Simulation summary

H-covered Si(001)-2×1 with rebonded SB steps, reaction GeH4(g) + H* → GeH3* + H2(g) (exchange with a surface group; the molecule's Ge atom gives one of its own H atoms to the leaving group, and takes the surface's) at a surface Si atom that is rebonded to a step, 4.73 nm² cell by transition-state theory on HSE06-D3(BJ)//r2SCAN+rVV10 (remark: not checked against measurements) -> log₁₀ of the rate of crossing the barrier from the gas, per free site, in s⁻¹, at p = 1 Torr and T = 400 °C -8.4, log₁₀ of the rate of crossing the barrier from the gas, per free site, in s⁻¹, at p = 1 Torr and T = 600 °C -5.3, log₁₀ of the rate of crossing the barrier from the gas, per free site, in s⁻¹, at p = 1 Torr and T = 800 °C -3.2, log₁₀ of the rate of crossing the barrier from the gas, per free site, in s⁻¹, at p = 1 Torr and T = 1000 °C -1.8, log10 k_ads→TS (k in s⁻¹) at 400 °C -1.6, log10 k_ads→TS (k in s⁻¹) at 600 °C 1.9